First-principles data

compound & space group & functional & nearest-neighbour bond length d(Sc–Cu) [Å] \\
\hline
Sc3Cu & Cmcm & r²SCAN & 2.70 \\